crystal	space group	method	remark	result	experiment
CrF2	P21/c	LAK	-	hole mass (harmonic mean over directions) 5.894 m_e; largest spin moment on one atom 3.747 μB	ordered moment 3.96 μB (distorted rutile, for Cr)
CuGaSi₂O₆	C2/c	DFT-PBE	doubtful	hole mass (harmonic mean over directions) 5.511 m_e	-